Simulation summary

Crystal, Symmetry, Case, Method, Result
CdCrMnO4, C2/c, +3.6% shear strain between [100] and [010], PBEsol, ⟨dNN⟩ 1.963 Å; d_min(O–first shell) 1.889 Å; distance from O to its farthest first-shell neighbor 2.239 Å
orthorhombic IrNiRu₂, "Pmm2, #25", "+1.5% strain along the [100] axis, no transverse cell relaxation", PBEsol, ⟨dNN⟩ 2.579 Å; d_min(Ir–first shell) 2.566 Å; distance from Ir to its farthest first-shell neighbor 2.724 Å
orthorhombic O₄ScTa, "Cmmm, #65", using the VTaO₄ cell parameters, PBE, ⟨dNN⟩ 1.975 Å; mean distance d_avg of the 6 nearest atoms from the Sc site 2.056 Å
Bi₂O₄Sr, -, "nanosheet, biaxial strain ε∥ = +1.5%", PBE, ⟨dNN⟩ 2.146 Å; separation of the outermost nuclei along the surface normal 6.387 Å; d_min(Bi–first shell) 2.040 Å; distance from Bi to its farthest first-shell neighbor 2.319 Å
W2NbS3Se3, -, sheet, PBE, ⟨dNN⟩ 2.464 Å; separation of the outermost nuclei along the surface normal 3.493 Å; lattice parameter along the a axis 3.317 Å; b 17.20 Å; mean distance d_avg of the 6 nearest atoms from the Nb site 2.529 Å
hexagonal O₄SiSn, "P6̄m2, #187", using the GeSiO₄ cell parameters, PBE, ⟨dNN⟩ 1.605 Å; mean distance d_avg of the 4 nearest atoms from the Sn site 1.808 Å
rhombohedral Hg₂STe, "R3m, #160", using the Cd₂STe cell parameters, PBEsol, ⟨dNN⟩ 2.597 Å; mean distance d_avg of the 4 nearest atoms from the Hg site 2.675 Å
tetragonal O₆PbSnSr₂, "P4/mmm, #123", using the Ba₂PbSnO₆ cell parameters, PBEsol, ⟨dNN⟩ 2.244 Å; mean distance d_avg of the 12 nearest atoms from the Sr site 2.974 Å
Pb2AlTaO6, P4/mmm, +4.5% shear strain between [001] and [110], PBEsol, ⟨dNN⟩ 2.077 Å; d_min(Ta–first shell) 1.973 Å; distance from Ta to its farthest first-shell neighbor 1.985 Å
rhombohedral MoSe₂, "R3m, #160", using the MoS₂ cell parameters, rVV10, ⟨dNN⟩ 2.525 Å; mean distance d_avg of the 3 nearest atoms from the Se site 2.525 Å
orthorhombic GeSi₃Ti₂, "C222, #21", under +3.6% shear between [010] and [001], r2SCAN, ⟨dNN⟩ 2.542 Å; d_min(Ti–first shell) 2.555 Å; distance from Ti to its farthest first-shell neighbor 2.853 Å
rhombohedral BiSb₃SeTe₅, "R3m, #160", "+1.5% strain along the [001] axis, no transverse cell relaxation", PBE+D3(BJ), ⟨dNN⟩ 3.012 Å; d_min(Bi–first shell) 3.045 Å; distance from Bi to its farthest first-shell neighbor 3.257 Å